Computed values

With PET-OMat-S (machine-learned potential), we obtain for Ni2CuSn (space group P63/mmc) a bulk modulus of 132 GPa.